Computed values

triclinic F5O2Pd (space group P1, triclinic) was studied in PBEsol+DMFT, where its largest long-lived d-shell local moment in the paramagnetic state equals 0.053 μ_B, its largest unscreened (instantaneous) d-shell local moment equals 1.023 μ_B and its mass enhancement m*/m equals 1.004.

Within r2SCAN+D3(BJ), AgC2Se2O6F6 (space group P-1) is found to have a cell volume per atom of 14.7 Å³/atom.

Within DFT-PBEsol, monoclinic AgCu5Ni2 (space group C2/m, monoclinic) (ε_biax = +2% in the (010) plane) is found to have a highest spin magnetic moment among all atomic sites of 0.000 μ_B and an average in-plane normal stress (+ tensile, − compressive) of 5.523 GPa.

HfTa3W4 (space group P4/mmm) was studied in SG4, where its N(E) within ~0.2 eV of EF equals 0.923 states/eV per atom.

Within PET-OMat-S (machine-learned potential), tetragonal Ba2Ga4Li3Pd (space group P-4m2, tetragonal) (remark: without LO-TO splitting) is found to have a highest Γ-point phonon frequency of 362 cm-1.

tetragonal ordered Ga0.2Al0.8N (space group I-4, tetragonal) (+3% axial strain along [110] at fixed cross-section) was studied in PBEsol+D3, where its computed Eg equals 3.09 eV.

rhombohedral Pb4Se3SnTe2 (space group R3m, rhombohedral) (ε_biax = -0.75% in the (11-20) plane) was studied in GFN1-xTB (tight binding), where its cell volume per atom equals 26.5 Å³/atom.

Within DFT-PBEsol, Ti5RuFe4 (space group P4/mmm) (+2.4% uniaxial strain along [110]) is found to have a N(E) within ~0.2 eV of EF of 0.343 states/eV per atom, an elastic strain energy of 5.115 meV per atom and a uniaxial stress σ (positive in tension) of 5.638 GPa.

BaTl2Se2O8 (space group R-3m) was studied in SevenNet-0 (machine-learned potential), where its single-crystal elastic constant C44 equals 4.79 GPa and its νH equals 0.404.

Within DFT-r2SCAN, rhombohedral CuLa2O6Pd (space group R-3, rhombohedral) (ε_biax = +2% in the (0001) plane) is found to have a N(E) within ~0.2 eV of EF of 0.437 states/eV per atom, an elastic strain energy of 8.163 meV per atom and an average in-plane normal stress (+ tensile, − compressive) of 5.395 GPa.

Within DFT-HSE06, rhombohedral AuF6I (space group R-3, rhombohedral) is found to have a computed Eg of 1.61 eV.

Within BLYP, tetragonal CaGe2IrMn (space group I-4m2, tetragonal) is found to have a magnetic moment per atom of 0.51 μB/atom.

Within DFT-r2SCAN, orthorhombic Cd2SSnTe2 (space group Imm2, orthorhombic) is found to have a ρ of 6.488 g/cc, a mean nearest-neighbour distance of 2.874 angstrom, an a-axis length of 4.208 angstrom, a b-axis lattice constant of 6.104 angstrom, a unit-cell edge length c of 12.57 angstrom and an avg. NN distance at the Cd site (6 neighbors) of 2.988 angstrom.

Sc3Pd2Hg (space group P4/mmm) was studied in DFT-PBEsol, where its lowest zone-centre optic mode frequency (negative when imaginary) equals 61.55 cm-1.

CaBi2HfO6 (space group P-6m2) was studied in DFT-PBEsol, where its computed Eg equals 0.58 eV.

Within DFT-PBEsol, rhombohedral CdCl6Sn (space group R-3, rhombohedral) is found to have an electron effective mass of 0.45 m_0.

orthorhombic In3ScTi2 (space group Cmmm, orthorhombic) was studied in MGGAC, where its N(E) within ~0.2 eV of EF equals 0.879 states/eV per atom.

Within mBEEF, orthorhombic B4Fe3Mn (space group Pmm2, orthorhombic) is found to have a N(E) within ~0.2 eV of EF of 0.415 states/eV per atom, a spin polarisation in the vicinity of the Fermi level of -19.19 % and a highest spin magnetic moment among all atomic sites of 2.458 μ_B.

cubic IrMn3 (space group Pm-3n, cubic) was studied in MACE-MPA-0 (machine-learned potential) (remark: not the ground state), where its lowest zone-centre optic mode frequency (negative when imaginary) equals 89.15 cm-1.

trigonal C6Si3Ta2W (space group P3m1, trigonal) was studied in LAK, where its computed Eg equals 0.00 eV.

Within DFT-PBEsol, trigonal As4Ga3P2Sb3 (space group P3m1, trigonal) is found to have a ΔHf of 0.06 eV per atom.

Within DFT-HSE06, Pb2ZrSnO6 (space group Pmm2) (+1% biaxial strain in the (001) plane) is found to have an a-axis length of 4.168 angstrom, a b-axis lattice constant of 5.863 angstrom, a unit-cell edge length c of 5.856 angstrom, a ρ of 8.359 g/cc, a mean nearest-neighbour distance of 2.103 angstrom and a minimum first-shell distance around Sn of 2.015 angstrom.

tetragonal AgCaSi2Zn (space group I-4m2, tetragonal) was studied in DFT-r2SCAN, where its ΔHf equals -0.34 eV per atom.

nickeline (AsNi) (ε_biax = +2.25% in the (0001) plane) was studied in DFT-r2SCAN, where its perpendicular strain ε⊥ along the (0001) normal equals -1.838 %.